Simulation summary

- bare Ru(0001) versus hydroxylated monoclinic ZrO2(-111), with 4.5 bridging OH per nm², initial uptake of tris(acetylacetonato)ruthenium with no inhibitor, precursor at 10 Pa: transition-state theory on r2SCAN+rVV10 (no better than guessing on published processes) (remark: this method missed its lab check on sticking probabilities; first steps on ideal surfaces, not a film's selectivity; the limits are for a further step that takes 1 s or no time; this approach missed its lab check on selectivity; uptake on Ru(0001) may be too high; uptake on ZrO2 may be too high) lower limit of log_10[R_uptake(Ru(0001))/R_uptake(ZrO2)] at 150 °C 0.6, lower limit of log_10[R_uptake(Ru(0001))/R_uptake(ZrO2)] at 250 °C 2.1, lower limit of log_10[R_uptake(Ru(0001))/R_uptake(ZrO2)] at 350 °C 3.2, upper limit of the common logarithm of the uptake rate on Ru(0001) divided by that on ZrO2, 150 °C 3.0, upper limit of the common logarithm of the uptake rate on Ru(0001) divided by that on ZrO2, 250 °C 4.1, upper limit of the common logarithm of the uptake rate on Ru(0001) divided by that on ZrO2, 350 °C 4.7